A Zn atom (bonded to 4 O; 2.90 Å from the defect) at interstitial H (charge -1; as a hydroxyl; nearest metals Zn at 2.4 Å, Zn at 2.4 Å, Ga at 2.5 Å, Zn at 2.9 Å and Zn at 3.1 Å) in Ga-Zn-O in the amorphous phase (Ga:Zn at. ratio 1:2) was studied in r2SCAN meta-GGA (remark: such values missed their lab check; a learned potential made the glass; metals trap two of the electrons, and in HSE06 such forms are almost never as stable as charge +1; includes a lasting rearrangement of the glass; the sign means little, as η is near 1), where its C_Q(⁶⁷Zn) equals 19.1 MHz and its asymmetry parameter η of the electric field gradient tensor equals 0.92. Within r2SCAN meta-GGA, a Zn atom (neighbours O at 1.97 and 2.02 Å; H at 1.67 Å; nearest metal Ga at 2.70 Å; 1.67 Å from the defect) at an O vacancy with one H 2.5 Å away (charge -1; as H on metal; the missing O was bonded to 1 Ga and 3 Zn; the metals nearest to the vacant site are Ga at 1.6 Å, Zn at 1.6 Å, Zn at 1.7 Å, Zn at 2.5 Å and Ga at 3.2 Å) in amorphous Ga-Zn oxide (Ga:Zn = 1:5) (remark: such values missed their lab check; a learned potential made the glass; metals trap two of the electrons, and in HSE06 such forms are almost never as stable as charge +1) is found to have a C_Q(⁶⁷Zn) of 13.2 MHz and an asymmetry parameter η of the electric field gradient tensor of 0.68. Within HSE06 on r²SCAN geometries, a Zn atom (bonded to 5 O; 3.39 Å from the defect) at interstitial H (charge -1; as H on metal; nearest metals Zn at 1.7 Å, Zn at 1.7 Å, Zn at 2.9 Å, Zn at 3.1 Å and Zn at 3.2 Å) in In-Zn-O in the amorphous phase (In:Zn at. ratio 1:5) (remark: such values missed their lab check; a learned potential made the glass; usually not the lowest form at this charge) is found to have a C_Q(⁶⁷Zn) of 24.6 MHz. Within r²SCAN with semicore states, a Zn atom (bonded to 4 O at 1.93 to 2.00 Å) in In-Zn-O in the amorphous phase (In:Zn at. ratio 1:2) (no defects, quench #7) (remark: such values missed their lab check; a learned potential made the glass) is found to have a C_Q(⁶⁷Zn) of 25.1 MHz. Within LAK on r²SCAN geometries, a Zn atom (bonded to 4 O at 1.96 to 2.04 Å) in In-Ga-Zn oxide (amorphous, 1:3:6 metal atomic ratio) (no defects, quench #6) (remark: such values missed their lab check; a learned potential made the glass) is found to have a C_Q(⁶⁷Zn) of 20.4 MHz. A Zn atom (bonded to 4 O at 1.95 to 2.03 Å) in amorphous In-Zn oxide (In:Zn = 1:3) (defect-free, quenched sample 5) was studied in LAK on r²SCAN geometries (remark: such values missed their lab check; a learned potential made the glass; the sign means little, as η is near 1), where its C_Q(⁶⁷Zn) equals 13.8 MHz.